According to DFT (r2SCAN), Fe$_2$MgCu$_3$O$_8$ [R$\bar{3}$m, rhombohedral] has a shear modulus of 58 GPa and a Young's modulus of 158 GPa.
According to DFT (r2SCAN), AuNb [Cmme, orthorhombic] has an energy of formation of -0.14 eV/atom.